DFT results

At the DFT (r2SCAN) level, a complex of a C-for-O substitution and a H interstitial defect (C_{O}–H_{i}) in o-HfO2 (No. 29) (charge -3, at a 4-fold site of O, C1 symmetry, local vibrational mode: the 4th highest of 4) (remark: its lab check passed, but had no case like this) shows a harmonic vibrational frequency of 846 cm-1 and a harmonic frequency with ¹³C substituted for ¹²C at the defect C atom of 821 cm-1.
At the r2SCAN+rVV10 level, the band of the antisymmetric C-H stretch of CH2 bonded to C and N (the lower in wavenumber of 2 such; one mode per cell) at the reacting site after the step O-H* + Hf(NEtMe)4 → O-Hf(NEtMe)3* + HNEtMe on hydroxylated (101) face of α-cristobalite SiO2 with 4.9 OH nm⁻² present as single silanols (lateral cell size 1.6 nm²) (remark: such values missed their lab check in r2SCAN+rVV10; the product may have lower forms) shows a harmonic frequency of 2944 cm-1, a ν_anh (Morse estimate) of 2806 cm-1 and a harmonic vibrational frequency upon H-to-D isotopic substitution of 2180 cm-1.